DFT results

Compound  Space group  Functional  Mean atomic volume [Å³ per atom]
monoclinic MgAl2GeN4  Pm  LDA  10.9
TiZn  P4/mmm  PET-MAD-S 1.6 (machine-learned potential)  15.2
ZrWSi  Fmmm  r2SCAN  16.3
ZnSc4P4S  R3m  MACE-MPA-0 (machine-learned potential)  25.3